Computed values

Ga<sub>2</sub>TeSe (space group R3m, no. 160) | MACE-MPA-0+D3(BJ) (machine-learned potential) | elastic constant C44 12.85 GPa | Poisson's ratio (Hill average) 0.259
NbFe<sub>6</sub>Ge<sub>6</sub> (space group P6/mmm, no. 191) | SevenNet-0 (machine-learned potential) | energy of formation -0.21 eV/atom
TaCo2Al (space group P4/mmm), spins alternating (100) planes | GGA-PBEsol | density 10.66 g/cm³ | mean distance to the nearest neighbour 2.545 Å
Ga<sub>2</sub>AlAsSb<sub>2</sub> (space group Imm2, no. 44), +1.5% shear strain between [001] and [100] | optB88-vdW | theoretical band gap 0.00 eV